DFT results

Crystal	Symmetry	System	Functional	Remark	Result
tavorite LiFeSO4F	P-1	neutral Fe vacancy (site 1 of 2), 32-atom cell	DFT (r2SCAN)	doubtful: the moment doesn't fit the electron count, so bands are partly filled on this k-mesh	net spin moment of the cell 5.051 μB; largest spin moment on one atom 3.907 μB
SbTe	P-3m1	Co incorporated on the Sb sublattice (Co_Sb) (site 1 of 3), 1 in 18	hybrid DFT (HSE06)	doubtful	net spin moment of the cell 0.500 μB; largest spin moment on one atom 1.227 μB
CCsF3O	P21/c	N incorporated on the O sublattice (N_O), 1 in 4	DFT (r2SCAN)	-	net spin moment of the cell 1 μB; largest spin moment on one atom 0.440 μB
As2HfMn	P-3m1	Si incorporated on the As sublattice (Si_As) (next to 3 Hf and 3 Mn), 1 in 16	DFT (PBEsol)	doubtful	net spin moment of the cell 24.47 μB
BMg3N3	P4/mmm	Na incorporated on the Mg sublattice (Na_Mg) (5-fold site), 1 in 24	DFT (PBEsol)	doubtful	net spin moment of the cell 1 μB
chalcopyrite CuInS2	I-42d	Nb incorporated on the In sublattice (Nb_In), 1 in 8	DFT (r2SCAN)	-	net spin moment of the cell 1.999 μB; largest spin moment on one atom 1.221 μB
In4Al3As6Sb	Cm	neutral As vacancy (site 2 of 6), 42-atom cell	DFT (PBEsol)	doubtful	net spin moment of the cell 0.293 μB; largest spin moment on one atom 0.022 μB
AgBC4N4	P-43m	Zn incorporated on the Ag sublattice (Zn_Ag), 25% Zn	DFT (PBEsol)	-	net spin moment of the cell 1 μB; largest spin moment on one atom 0.029 μB
BiMnO5V	P1	Cu incorporated on the Mn sublattice (Cu_Mn), 1 in 4	DFT (PBEsol)	-	net spin moment of the cell 4 μB; largest spin moment on one atom 3.929 μB
CdSb2O6	P-31m	Sn substituting for Sb, 1 in 6	vdW-DF	-	net spin moment of the cell 1 μB; largest spin moment on one atom 0.104 μB
GeMgNb2O8	Cm	neutral Mg self-interstitial (Mg_i), 36-atom cell	DFT-LDA	-	net spin moment of the cell 0.000 μB; largest spin moment on one atom 0.000 μB
Ir6RhTi	Fm-3m	Fe incorporated on the Rh sublattice (Fe_Rh), 1 in 4	DFT (r2SCAN)	doubtful	net spin moment of the cell 1.895 μB
beta-AgGaO2	-	P incorporated on the O sublattice (P_O) (3-fold site), 1 in 16	DFT (r2SCAN)	-	net spin moment of the cell 1 μB; largest spin moment on one atom 0.239 μB
AlHNaP	P63mc	neutral interstitial Cu (Cu_i), 72-atom cell	DFT-LDA	doubtful	net spin moment of the cell 0.000 μB; largest spin moment on one atom 0.000 μB
Cs5F4H	I4/m	neutral Cs monovacancy (V_Cs) (next to 4 F and 2 H), 30-atom cell	DFT (PBEsol)	-	net spin moment of the cell 1 μB; largest spin moment on one atom 0.313 μB
RuAl2	Fddd	Fe substituting for Al, 1 in 32	r²SCAN+rVV10	-	net spin moment of the cell 4.926 μB; largest spin moment on one atom 3.386 μB
ordered MgSe0.5Te0.5	Cm	Sb incorporated on the Se sublattice (Sb_Se) (site 2 of 2), 1 in 12	DFT (r2SCAN)	-	net spin moment of the cell 1 μB; largest spin moment on one atom 0.362 μB
rock-salt YN	Fm-3m	Ru substituting for Y, 1 in 16	BEEF-vdW	-	net spin moment of the cell 1 μB; largest spin moment on one atom 0.568 μB
HISr	-	S incorporated on the I sublattice (S_I) in a sheet, 1 in 8	DFT (r2SCAN)	-	net spin moment of the cell 1 μB
YTlP2Se6	P21	Cl substituting for Se (site 6 of 6), 4.17% Cl	DFT (PBEsol)	-	net spin moment of the cell 1 μB; largest spin moment on one atom 0.140 μB
AlGaIn5P7	R3m	neutral P monovacancy (V_P) (site 7 of 7), 42-atom cell	PBEsol+D3(BJ)	doubtful: the moment doesn't fit the electron count, so bands are partly filled on this k-mesh	net spin moment of the cell 0.773 μB; largest spin moment on one atom 0.100 μB
Hf3S5Se3Zr	P3m1	neutral S monovacancy (V_S) (site 5 of 5), 36-atom cell	rVV10	doubtful: the moment doesn't fit the electron count, so bands are partly filled on this k-mesh	net spin moment of the cell 1.399 μB; largest spin moment on one atom 0.197 μB
alpha-O8V2Zn3	-	Nb incorporated on the Zn sublattice (Nb_Zn) (site 2 of 2), 1 in 6	LDA+U	-	net spin moment of the cell 3 μB; largest spin moment on one atom 0.857 μB
Bi2Si3O9	P63/m	Sr substituting for Bi, 1 in 4	AM05	-	net spin moment of the cell 0.999 μB; largest spin moment on one atom 0.166 μB
Cs4O4Rh	I4/m	F incorporated on the O sublattice (F_O), 1 in 16	DFT-LDA	not the ground state	net spin moment of the cell 9 μB; largest spin moment on one atom 1.498 μB
KNa2SbCl6	R3	Sr substituting for Na (site 1 of 2), 1 in 8	DFT (PBEsol)	-	net spin moment of the cell 1 μB; largest spin moment on one atom 0.125 μB
2H-CSi	P63mc	Au incorporated on the Si sublattice (Au_Si), 6.25% Au	TASK	-	net spin moment of the cell 3 μB; largest spin moment on one atom 0.569 μB
6H-SZn	-	Ni incorporated on the Zn sublattice (Ni_Zn) (site 2 of 3), 1 in 18	hybrid DFT (HSE06)	-	net spin moment of the cell 2 μB; largest spin moment on one atom 1.538 μB
F6InMoZn	P312	neutral F monovacancy (V_F), 27-atom cell	DFT (r2SCAN)	-	net spin moment of the cell 10 μB; largest spin moment on one atom 2.169 μB
Ca2CoNiN2	Pmmm	Os substituting for Co, 1 in 4	HSE12s	doubtful	net spin moment of the cell 9 μB
I6Mg2Mn	-	neutral Mg monovacancy (V_Mg) in a sheet, 36-atom cell	r²SCAN+rVV10	-	net spin moment of the cell 18 μB; largest spin moment on one atom 4.616 μB
thortveitite-type O7Si2Y2	-	Mo incorporated on the Si sublattice (Mo_Si), 1 in 6	OFR2	-	net spin moment of the cell 2 μB; largest spin moment on one atom 1.524 μB